[r2SCAN meta-GGA] plumbic oxide in Pnma, #62, Cd_{Pb} defect, Cd doping level: 25%: density of states within about 0.4 eV of the Fermi energy = 0.812 states/eV per atom
[rev-vdW-DF2] CaIr2Si in I41/amd: density of states within about 0.4 eV of the Fermi energy = 0.477 states/eV per atom
[HSE06 hybrid DFT] cadmium(II) selenide in Fm-3m, #225: density of states within about 0.4 eV of the Fermi energy = 0.122 states/eV per atom
[DFT (PBEsol)] Ge4Ir4LaSr in P4/mmm, #123, neutral Vac_{Ge} defect (site 1 of 2), 30-atom simulation cell: density of states within about 0.4 eV of the Fermi energy = 0.415 states/eV per atom
[r2SCAN+rVV10] As2BaIrNi in I-4m2, #119, neutral Ni_{i} defect, 25-atom simulation cell: density of states within about 0.4 eV of the Fermi energy = 0.537 states/eV per atom
[MGGAC] Y2RhGa6 in P-3, neutral Rh-on-Y antisite, 27-atom cell: density of states within about 0.4 eV of the Fermi energy = 0.430 states/eV per atom
[rVV10] Hf2S4Se3TeV2, isolated sheet: density of states within about 0.4 eV of the Fermi energy = 0.530 states/eV per atom, spin polarisation of the electronic states near the Fermi level = 74.30 %, largest atomic spin magnetic moment = 1.225 Bohr magnetons
[r2SCAN meta-GGA] Hf5Ti2C7 in P-1, neutral Ti-on-Hf antisite (site 1 of 3), 42-atom cell: density of states within about 0.4 eV of the Fermi energy = 0.134 states/eV per atom
[r2SCAN meta-GGA] Mo2Te8VW in P1, #1: density of states within about 0.4 eV of the Fermi energy = 0.344 states/eV per atom, spin polarisation of the electronic states near the Fermi level = -11.42 %, largest atomic spin magnetic moment = 1.251 Bohr magnetons
[OFR2] Au4Pt in I4/m, #87, neutral Au_{Pt} defect, 30-atom simulation cell: density of states within about 0.4 eV of the Fermi energy = 0.335 states/eV per atom
[HSE06 hybrid DFT] Al5N4As in Cm, In substituting for Al (next to 4 N), 1 in 15: density of states within about 0.4 eV of the Fermi energy = 0.068 states/eV per atom
[DFT-LDA] 2H-niobium(IV) sulfide, Sc_{Nb} defect, Sc doping level: 25%: density of states within about 0.4 eV of the Fermi energy = 0.691 states/eV per atom
[DFT (PBEsol)] Co2Pd in I4/mmm, Cu substituting for Pd, 11.1% Cu: density of states within about 0.4 eV of the Fermi energy = 1.008 states/eV per atom, spin polarisation of the electronic states near the Fermi level = -59.88 %, total magnetic moment per cell = 33.07 Bohr magnetons, largest atomic spin magnetic moment = 1.719 Bohr magnetons
[AM05] C2CaCoFe in I-4m2, #119, B_{C} defect, B doping level: 25%: density of states within about 0.4 eV of the Fermi energy = 0.389 states/eV per atom
[HSEsol] Fe3Ge in Pm-3m, #221, Bi_{Fe} defect, Bi doping level: 8.33%: density of states within about 0.4 eV of the Fermi energy = 0.285 states/eV per atom, spin polarisation of the electronic states near the Fermi level = -20.79 %, total magnetic moment per cell = 32.64 Bohr magnetons, largest atomic spin magnetic moment = 3.114 Bohr magnetons
[AM05] Ga3AlSb4 in I222: density of states within about 0.4 eV of the Fermi energy = 0.378 states/eV per atom
[DFT (PBEsol)] americium monoantimonide in R-3m, #166 (remark: doubtful): density of states within about 0.4 eV of the Fermi energy = 2.254 states/eV per atom
[HSE06 hybrid DFT] Hf3Te2 in I4/mmm, Ir substituting for Hf (10-fold site), 1 in 15: density of states within about 0.4 eV of the Fermi energy = 0.371 states/eV per atom
[r2SCAN meta-GGA] Sc5CN4 in I4/m: density of states within about 0.4 eV of the Fermi energy = 0.283 states/eV per atom
[optB88-vdW] Au5Cu4Mg in P4/mmm, #123, neutral Cu_{Mg} defect, 40-atom simulation cell: density of states within about 0.4 eV of the Fermi energy = 0.290 states/eV per atom
[mBEEF] Ti3Rh4Au in R-3m: density of states within about 0.4 eV of the Fermi energy = 0.685 states/eV per atom
[DFT (PBEsol)] Ag3Au12Ti in P4/mmm, #123: density of states within about 0.4 eV of the Fermi energy = 0.510 states/eV per atom, spin polarisation of the electronic states near the Fermi level = 12.29 %, largest atomic spin magnetic moment = 0.560 Bohr magnetons
[PBEsol+D3(BJ)] famatinite Cu3S4Sb in I-42m, #121: density of states within about 0.4 eV of the Fermi energy = 0.311 states/eV per atom
[r2SCAN meta-GGA] Pd3PtTi4 in Fmm2, #42: density of states within about 0.4 eV of the Fermi energy = 1.022 states/eV per atom, mixing enthalpy with respect to Pmma TiPt and Pmma TiPd = -8.929 meV/atom